Simulation summary

Fm-3m Pt(100) on Cmcm Fe3Al2Si4(001), fit 3 by r2SCAN+rVV10 -> work of separation 5.44 J/m², shortest distance across 2.22 Å, contact potential 1.21 eV
junction between lead titanate and K<sub>0.5</sub>Na<sub>0.5</sub>TaO<sub>3</sub> on K<sub>0.5</sub>Na<sub>0.5</sub>TaO<sub>3</sub>(001) by a dielectric-dependent hybrid + SOC (remark: this method failed a lab check: barrier for electrons) -> electron barrier from the first layer into the second 0.249 eV
P63/mmc MoTe2(0001) on Pnma SrCO3(001) by r2SCAN+rVV10 with HSE06 band edges -> valence offset (film less substrate) 1.26 eV, conduction offset (film less substrate) -3.93 eV
tin(100)/δ-MoN-structured molybdenum mononitride (10−10) stack by r2SCAN+rVV10 -> work of separation 1.14 J/m², work of adhesion (at most twice the metal's surface energy) 1.14 J/m², contact angle 22.0 degrees, spacing 2.12 Å
Pnma cesium sulfide (001)/R-3 calcium stannate (10-14) interface by r2SCAN+rVV10 -> work of separation 0.799 J/m², shortest distance across 2.83 Å, interface dipole -2.49 eV
Fd-3m ZrW<sub>2</sub>(110)/Pnma gadolinium aluminate (001) interface by r2SCAN+rVV10 (remark: this method failed a lab check: work of separation) -> work of separation 2.68 J/m²
Ti<sub>3</sub>Fe/amorphous zirconia by r²SCAN (remark: a learned potential made the glass; this method failed a lab check: effective work function on HfO₂) -> effective work function 3.73 eV
Fm-3m lead sulfide (111) grown on P6<sub>3</sub>mc cadmium selenide (10-10) by r2SCAN+rVV10 with HSE06 band edges -> valence offset (film less substrate) 1.11 eV, conduction offset (film less substrate) 0.101 eV
R-3m RbLuS<sub>2</sub>(10-14) grown on Pm-3m potassium zinc fluoride (110) by r2SCAN+rVV10 with HSE06 band edges -> valence offset (film less substrate) 4.15 eV, conduction offset (film less substrate) 1.00 eV
ruthenium(0001)/Sr-terminated orthorhombic perovskite-structured strontium hafnate (010) stack by r2SCAN+rVV10 -> spacing 2.36 Å
L10 AgAu (P4/mmm) by r²SCAN -> volume 17.4 Å³ per atom
WSe2 on Sb2Te3 by HSE06 with r2SCAN's spin-orbit shift -> computed lower sheet's gap 0.718 eV, computed upper sheet's gap 1.72 eV
aluminum/amorphous hafnium oxide by r²SCAN (remark: a learned potential made the glass; this method failed a lab check: effective work function on HfO₂) -> effective work function 3.41 eV
Pnma platinum silicide (011)/Fm-3m rhodium(111) interface, lattice match 2 by r2SCAN+rVV10 -> work of separation 3.77 J/m², shortest distance across 2.20 Å, contact potential -0.125 eV
P-62m palladium silicide (0001)/P6<sub>3</sub>/mmc beryllium(0001) interface by r2SCAN+rVV10 -> work of separation 3.08 J/m², shortest distance across 2.22 Å, contact potential -0.775 eV
Mn2Ga3 (P4/m) by r²SCAN -> volume 14.5 Å³ per atom
In0.6875Ga0.3125As/In0.375Al0.625As0.5625P0.4375 on In0.5Al0.5As(001) by HSE06 + SOC -> electron barrier from the first layer into the second 0.840 eV, hole barrier from the first layer into the second 0.443 eV, computed first layer's gap 0.479 eV, computed second layer's gap 1.76 eV
CuAu-ordered Ga<sub>0.5</sub>Al<sub>0.5</sub>As (P-4m2, #115) by r²SCAN -> density 4.48 g/cm³, energy above competing phases 4 meV/atom, cohesive energy 3.58 eV/atom
junction between gallium antimonide and In<sub>0.1875</sub>Ga<sub>0.8125</sub>As<sub>0.25</sub>Sb<sub>0.75</sub> on GaSb(001) by HSE06 + SOC -> electron barrier from the first layer into the second -0.339 eV, hole barrier from the first layer into the second 0.0632 eV, computed first layer's gap 0.589 eV, computed second layer's gap 0.313 eV
P4/nmm PrOI(001) on Pn-3m Cu2O(110) by r2SCAN+rVV10 with HSE06 band edges (remark: 4f levels left out) -> valence offset (film less substrate) -2.66 eV, conduction offset (film less substrate) -0.292 eV
junction between InGaSb (In content 18.75%) and In<sub>0.0625</sub>Al<sub>0.75</sub>Ga<sub>0.1875</sub>Sb on In<sub>0.125</sub>Al<sub>0.875</sub>Sb(001) by HSE06 + SOC -> electron barrier from the first layer into the second 0.689 eV, hole barrier from the first layer into the second 0.352 eV, computed first layer's gap 0.327 eV, computed second layer's gap 1.37 eV
I4/mmm barium orthoplumbate (001) grown on Pm-3m barium stannate (100), lattice match 4 by r2SCAN+rVV10 with HSE06 band edges -> valence offset (film less substrate) 0.199 eV, conduction offset (film less substrate) 0.0242 eV
Pnma praseodymium scandate (101)/Pm-3m strontium titanate (100) interface, lattice match 3 by r2SCAN+rVV10 -> work of separation 2.80 J/m², shortest distance across 1.87 Å, interface dipole -0.831 eV
Im-3m tantalum(110) on top of I4/mmm terbium oxytelluride (101) by r2SCAN+rVV10 with HSE06 band edges (remark: this method failed a lab check: a barrier's change between two metals on one substrate; 4f levels left out) -> electron barrier -0.0743 eV, hole barrier 1.84 eV